DFT results

(101) surface of α-cristobalite SiO₂ with 4.9 Q³ silanols/nm², loss peak (mostly the O-H stretch of weakly hydrogen-bonded OH bonded to Si; the lower in wavenumber of 2 such) in the infrared difference spectrum (after less before, reacting groups only, field normal to the surface, 20 cm-1 line width) of the step O-H* + Ru(EtCp)(dmpd) → O-Ru(dmpd)* + EtCpH (dmpd = 2,4-dimethylpentadienyl), cell area 1.6 nm² by r2SCAN+rVV10 (remark: such values missed their lab check in r2SCAN+rVV10; the product may have lower forms) -> harm. freq. 3697 cm^-1
bare (110)-oriented Mo, band of the antisymmetric deformation of CH3 bonded to three Mo (the higher in wavenumber of 2 such; one mode per cell) at the reacting site after the step AlMe2(OiPr) → AlMe(OiPr)* + Me*, cell area 1.1 nm² by r2SCAN+rVV10 (remark: such values missed their lab check in r2SCAN+rVV10; the product may have lower forms) -> harm. freq. 1346 cm^-1, harmonic wavenumber ν̃ of the deuterated analogue (D instead of H) 975 cm^-1
(0001) face of beta-Si₃N₄ carrying 6.0 NH₂ sites and 6.0 NH sites per nm², band of the antisymmetric N-H stretch of hydrogen-bonded NH2 bonded to Hf and Si (mixed with the N-H stretch of weakly hydrogen-bonded NH2 bonded to Hf and Si; one mode per cell) at the reacting site after the step N-H* + HfI4 → N-HfI3* + HI, cell area 1.5 nm² by PBEsol (remark: such values missed their lab check in r2SCAN+rVV10; the product may have lower forms) -> harm. freq. 3362 cm^-1
clean p(2×2)-reconstructed Ge(100) surface with asymmetric dimers, band of the Mo-Cl stretch of Cl bonded to Mo (one mode per cell) at the reacting site after the step MoO2Cl2 → MoO2Cl* + Cl*, cell area 1.3 nm² by rev-vdW-DF2 (remark: the product may have lower forms) -> harm. freq. 391 cm^-1
bare Ru(0001), band of the in-plane vibration of H bonded to three Ru (mixed with the up-and-down vibration of H bonded to three Ru; the higher in wavenumber of 2 such; one mode per cell) at the reacting site after the step BH3 → BH2* + H*, 1.0 nm² cell by rev-vdW-DF2 (remark: such values missed their lab check in r2SCAN+rVV10; the product may have lower forms) -> harm. freq. 746 cm^-1
amorphous InGaZnO4 with 6.9 OH per nm², band of the bend of OH bonded to Ga and In (mixed with the bend of OH bonded to Ga; the lower in wavenumber of 2 such; one mode per cell) at the reacting site after the step O-AlCl2* + H2O → O-AlCl(OH)* + HCl (earlier: AlCl3 monomer binds at O-H and loses Cl as HCl), 1.2 nm² cell by rev-vdW-DF2 (remark: such values missed their lab check in r2SCAN+rVV10; one small patch, and a learned potential made the glass; the product may have lower forms) -> harm. freq. 875 cm^-1
H–Si(100)(2×1) with one Si–H bond per dimer atom, band of the skeletal bend at Si bonded to B and three Si (mixed with the torsion of BH2 bonded to B; motion of the slab's own bonds; one mode per cell) at the reacting site after the step Si-H* + B2H6 → Si-B2H5* + H2, cell area 1.2 nm² by PBEsol (remark: the product may have lower forms) -> harm. freq. 442 cm^-1
m-HfO₂, C-on-O substitution complexed with a La-on-Hf substitution (C_O–La_Hf), charge 0, at a 4-fold site of O, C1 symmetry, local vibrational mode: the 2nd highest of 2, an asymmetric Hf-C-Hf stretch by HSE06 at r2SCAN's lattice (remark: its lab check passed, but had no case like this; may lie within the host's longitudinal optical band) -> harm. freq. 831 cm^-1